Hf<sub>2</sub>TiGe<sub>2</sub> (#127), (100) slab, slab thickness = 10.3 Å; r²SCAN; E<sub>surf</sub>: 2.4 J/m^2
Sc6BiO12 (R-3), (11-20) surface, 9.4 Å film; MACE-MPA-0 (machine-learned potential); E<sub>surf</sub>: 1.0 J/m^2
Cr<sub>8</sub>N (#136), (100) slab, slab thickness = 12.4 Å; HSE12 (remark: doubtful: it includes the strain energy of another functional's geometry); E<sub>surf</sub>: 3.6 J/m^2
La<sub>3</sub>FeAl<sub>3</sub>Si<sub>2</sub> (#189), (10-10) slab, slab thickness = 12.2 Å; HSE (remark: doubtful: it includes the strain energy of another functional's geometry); E<sub>surf</sub>: 1.1 J/m^2
B35 iron monogermanide, (10-11) slab, slab thickness = 10.6 Å; SevenNet-0 (machine-learned potential); E<sub>surf</sub>: 1.5 J/m^2
SrPd<sub>2</sub>In (#194), (11-20) slab, slab thickness = 9.2 Å; optB88-vdW (remark: doubtful: it includes the strain energy of another functional's geometry); E<sub>surf</sub>: 1.0 J/m^2
BaPdSn (#198), (001) slab, slab thickness = 10.6 Å; GGA-PBEsol; E<sub>surf</sub>: 0.8 J/m^2
Co<sub>3</sub>Pt<sub>2</sub>Ni<sub>4</sub> (#12), (100) slab, slab thickness = 11.4 Å; SevenNet-l3i5 (machine-learned potential); E<sub>surf</sub>: 2.7 J/m^2
Co<sub>2</sub>AlSi (#123), (110) slab, slab thickness = 15.2 Å; DFT-LDA (remark: doubtful: it includes the strain energy of another functional's geometry); E<sub>surf</sub>: 2.2 J/m^2
Sr<sub>2</sub>AuAl (#160), (11-20) slab, slab thickness = 9.0 Å; HSE (remark: doubtful: it includes the strain energy of another functional's geometry); E<sub>surf</sub>: 0.6 J/m^2
Pb<sub>3</sub>SeTe<sub>2</sub> (#129), (100) slab, slab thickness = 11.3 Å; PET-OMAD-S (machine-learned potential); E<sub>surf</sub>: 0.4 J/m^2
Hf<sub>2</sub>ZrN<sub>2</sub> (#160), (11-20) slab, slab thickness = 11.2 Å; PET-OMat-S (machine-learned potential); E<sub>surf</sub>: 1.9 J/m^2
MoSi2-type OsAl<sub>2</sub>, (001) slab, slab thickness = 4.1 Å; GGA-PBEsol; E<sub>surf</sub>: 2.1 J/m^2
Pt<sub>3</sub>Ni<sub>4</sub> (#160), (11-20) slab, slab thickness = 4.0 Å; r²SCAN; E<sub>surf</sub>: 2.2 J/m^2
Ti<sub>2</sub>CoGa (#123), (110) slab, slab thickness = 9.8 Å; HSE (remark: doubtful: it includes the strain energy of another functional's geometry); E<sub>surf</sub>: 1.8 J/m^2
Ag3ZnAl6 (P-3m1), (10-10) surface, 7.6 Å film; HSE (remark: doubtful: it includes the strain energy of another functional's geometry); E<sub>surf</sub>: 0.8 J/m^2